Computed values

Q: What does DD-RSH-CAM give for sodium replacing cadmium (Na_{Cd}) in cubic Mg3CdTe4 [P-43m] (atomically ordered alloy) (remark: not converged with the cell's size; a lower state may be missing; a charge may not be stable; this method missed its lab check on levels)?
A: The zero-phonon line for electron capture in charge state 0 is 2.77 eV, the lattice reorganization energy λ (e⁻ capture, initial q = 0) is 0.46 eV, the mean energy of the phonons coupled to electron capture by a center of charge 0 is 23 meV, the Huang–Rhys factor S (lower bound, electron capture, q = 0) is 20.3, the classical electron capture barrier ΔEb (initial charge 0) is 2.89 eV and the PL peak position for radiative electron capture by the 0 charge state is 2.31 eV.

Task: estimate the ωB97M-V/C-PCM//B3LYP-D4 result for attack by H2O2, with retention of its O–O bond, that ruptures the Ga–O bond of a Ga(OH)F(H2O)-OGa(OH)2(H2O) cluster representing Ga2O3 in aqueous medium (3 additional explicit waters, etchant concentration 1 mol/L, via initial coordination of the entering group to the metal) (remark: this method missed its lab check; includes the metal's uptake of water; the metal may hold too few waters; forms with a further bridge, which can be much lower, were left out).
Answer: relative free energy of the product complex (PC) at 25 °C, with the sum of the isolated reactants set to zero -3.0 kJ/mol

Q: What does r²SCAN+rVV10 give for the reaction O-Sn(OMe)3* + NH3 → O-Sn(NH2)(OMe)2* + MeOH (co-reactant's ligand exchange; following O-H* + Sn(OMe)4 → O-Sn(OMe)3* + MeOH; the grafted Sn is bonded to one O and one OH of the surface) on α-cristobalite SiO2(101) surface with 4.9 single silanol groups/nm² (in-plane supercell area of 1.63 nm²)?
A: The newly formed Sn–N bond distance in the final state is 2.01 Å and the newly formed H–O bond distance in the final state is 0.99 Å.

Task: estimate the HSE06-D3(BJ)//r²SCAN+rVV10 result for the reaction GeH3CH3(g) → GeH2CH3* + H* (dissociative adsorption) at neighbouring atoms of two dimers in one row (bare Ge and bare Ge) on clean Ge(001)-2×1 (2.56 nm² cell) (remark: not checked against measurements).
Answer: adsorption energy of the reactant before it reacts (negative values mean binding) -0.68 eV and reaction energy from separated reactants to product -1.59 eV

Q: What does DFT-r2SCAN give for the nitrogen-hydrogen pair (N_{O}–H_{i}) in θ-Al2O3 (minimum-energy configuration at every charge state) (remark: the pair may not be bound; not checked against measurements)?
A: The lowest diagonal component of the elastic dipole tensor in its principal axes, for charge state +2 and a Fermi level at the valence band edge (positive if it swells the crystal) is -6.2 eV, the middle of the three eigenvalues of the elastic dipole P, charge state q = +2, Fermi level pinned at the VBM, P > 0 for expansion is 11.1 eV and the elastic dipole tensor, max. principal value (q = +2, EF at VBM, > 0 for expansion) is 15.9 eV.

Q: What does RPBE give for substitutional Cl at the Σ5(210)[001] symmetric tilt grain boundary in fcc Cu (boundary area 0.14 nm² per chlorine atom, laterally clamped tension normal to the boundary at 0 K, bicrystal with 30 sites, least width 3.6 Å, boundary spacing 12 Å, clean bicrystal length as gauge length, tension counted positive) (remark: not fully relaxed)?
A: The σn at ε = 33.75% is 6.8 GPa, the σn at ε = 34.5% is 6.8 GPa and the σn at ε = 36% is 7.6 GPa.

Q: What does RPBE//rev-vdW-DF2 give for IrCl(CO)3 on Zn-precovered Ir(111) (15.5 Zn/nm²) (in-plane cell area 1.03 nm²) (remark: the same calculation in rev-vdW-DF2 missed its lab check on clean surfaces; it may split as it lands)?
A: The ΔE_ads (negative for stable adsorption) is -0.06 eV.

Q: What does DFT-r2SCAN give for an O atom (neighbours In at 2.11 Å (which has 5 O), In at 2.16 Å (5 O), In at 2.19 Å (6 O), In at 2.31 Å (6 O); 2.42 Å from the defect) at an O vacancy (charge 0; the missing O was bonded to 4 In; nearest metals In at 2.0 Å, In at 2.0 Å, In at 2.5 Å, In at 2.6 Å and In at 3.3 Å) in indium zinc oxide (amorphous, 2 In per 1 Zn) (remark: such values missed their lab check; a learned potential made the glass; it may ionize in a larger cell; includes a lasting rearrangement of the glass; the sign means little, as η is near 1)?
A: The ¹⁷O NMR quadrupolar coupling parameter C_Q is -2.55 MHz and the quadrupolar asymmetry parameter ηQ is 0.90.

Task: estimate the RPBE result for a near-interface Ge dangling bond with three Ge back-bonds at Al2O3/Ge(001) (0.7 Å into the Ge from interface 1, the upper (001) face of Ge against Al2O3, total charge 0, reaction: Ge-H + H2O → Ge-OH + H2) (remark: one path at one site in one model; an end point may not be fully relaxed; more than one step, with one saddle converged; not checked against measurements).
Answer: energy of the activated complex (ref. charge-neutral passivated site alone and free H2O) 2.09 eV

Task: estimate the binary-encounter-Bethe (BEB) theory on G0W0 levels//ωB97X-D3(BJ) result for gaseous Ir(CNMe) (name: (methyl isocyanide)iridium) (remark: not checked against measurements).
Answer: total electron-impact ionization cross section at 50 eV 15.7 Å², total electron-impact ionization cross section at 70 eV 16.1 Å², total electron-impact ionization cross section at 100 eV 15.4 Å², total electron-impact ionization cross section at 200 eV 12.0 Å², total electron-impact ionization cross section at 500 eV 7.04 Å² and total electron-impact ionization cross section at 1000 eV 4.26 Å²

Task: estimate the HSE06 on r²SCAN geometries result for an O atom (bonded to 3 In and 1 Ga; 3.12 Å from the defect) at interstitial H (charge -1; as H on metal; nearest metals Ga at 1.7 Å, In at 1.9 Å, Ga at 3.0 Å, Ga at 3.3 Å and In at 3.3 Å) in indium gallium oxide (amorphous, 1 In per 2 Ga) (remark: such values missed their lab check; a learned potential made the glass; usually not the lowest form at this charge).
Answer: ¹⁷O NMR quadrupolar coupling parameter C_Q -2.97 MHz

Task: estimate the DFT-r2SCAN result for gallium replacing tin (Ga_{Sn}) in tetragonal rutile SnO2 (M_tot = 1 μ_B at q = 0, M_tot = 0 μ_B at q = -1).
Answer: configuration-coordinate difference ΔQ between the q = 0 and q = -1 equilibrium geometries 0.54 amu^½ Å and maximum atomic displacement between charge states 0 and -1 0.01 Å

Task: estimate the DFT-r2SCAN result for a Ga atom (bonded to 4 O; 3.66 Å from the defect) (the higher in coupling of 2 such) at an O vacancy with one H 4.3 Å away (charge +1; as H on metal; the missing O was bonded to 3 Ga and 1 Zn; the metals nearest to the vacant site are Ga at 2.1 Å, Zn at 2.2 Å, Ga at 2.4 Å, Ga at 2.5 Å and Ga at 3.1 Å) in InGaZnO4 in a low-density amorphous state at 5.53 g/cm³ (remark: such values missed their lab check; a learned potential made the glass; the structure isn't a minimum in HSE06).
Answer: ⁷¹Ga quadrupole coupling C_Q (eQV_zz/h) -16.8 MHz and quadrupolar asymmetry parameter ηQ 0.65

Task: estimate the transition-state theory on rev-vdW-DF2//r²SCAN+rVV10 result for the etch step (*Si)3SiCl + HF(g) → (*Si)2SiClF + *SiH (HF breaking the Si-Si back bond) on Si(111), with one H on each top Si atom (1.15 nm² cell) (remark: r2SCAN+rVV10 missed its lab check on barriers; other bonds change too).
Answer: log10 reaction rate (s⁻¹ per free site, from gas, 1 Torr, 25 °C) -23.5, log10 reaction rate (s⁻¹ per free site, from gas, 1 Torr, 250 °C) -12.1, log10 reaction rate (s⁻¹ per free site, from gas, 1 Torr, 600 °C) -5.9, log₁₀ of the surface reaction rate constant k (s⁻¹) from the adsorbed state at 25 °C -17.7 and log₁₀ of the surface reaction rate constant k (s⁻¹) from the adsorbed state at 250 °C -5.0

Task: estimate the HSE06 at r²SCAN's lattice result for the hafnium-hydrogen pair (Hf_{Al}–H_{i}) in 2H-AlN (charge 0, Cs symmetry, local vibrational mode: the 3rd highest of 3).
Answer: harmonic vibrational frequency 1281 cm^-1

Task: estimate the LAK on r²SCAN geometries result for a Zn atom (neighbours O at 2.07, 2.08, 2.08 and 2.20 Å; H at 1.83 Å; nearest metal Zn at 3.10 Å; 1.72 Å from the defect) at an O vacancy holding one H (charge 0; as H on metal; the missing O was bonded to 2 Ga and 1 Zn; nearest metals Zn at 1.7 Å, Ga at 2.1 Å, Ga at 2.5 Å, Ga at 3.0 Å and Ga at 3.2 Å) in gallium zinc oxide (amorphous, 2 Ga per 1 Zn) (remark: not checked against measurements; a learned potential made the glass; it may ionize in a larger cell; the isotropic part lacks core polarization; this form is never the stable one in HSE06).
Answer: isotropic HFCC of ⁶⁷Zn 93.0 MHz, ⁶⁷Zn hyperfine principal value (smallest in magnitude) 90.0 MHz, zinc-67 principal hyperfine parameter A of intermediate magnitude 90.0 MHz and principal value of A(⁶⁷Zn) with the largest magnitude 98.0 MHz